DFT results

Task: estimate the r2SCAN+rVV10 result for SiMe2(NMe2)2 adsorbed on bare rutile SnO2(110) (coverage 0.78 per nm², intact) (remark: at best metastable, as a reacted form is lower in r2SCAN+rVV10).
Answer: shortest bond from adsorbate N to surface Sn 2.43 Å, largest Si-N bond length change, adsorbed minus free molecule 0.115 Å, largest C-N bond length change, adsorbed minus free molecule 0.053 Å and largest Si-C bond length change, adsorbed minus free molecule -0.023 Å